Computed values

## ordered ZnS0.625Se0.125Te0.25 (P3m1, No. 156), neutral Zn vacancy (site 3 of 8), 48-atom supercell
HSE06 results
remark: doubtful
net magnetic moment of the simulation cell (spin only): 0.000 Bohr magnetons